DFT results

According to SevenNet-l3i5 (machine-learned potential), the Fe-Ru-Co-Ga compound Fe$_2$RuCo$_3$Ga$_6$ (C2/m) (remark: doubtful: the cell and its end members may not have kept one structure) has a FeCoGa$_2$–RuCoGa$_2$ mixing energy (P4/mmm endmembers as reference) of 14.58 meV atom⁻¹.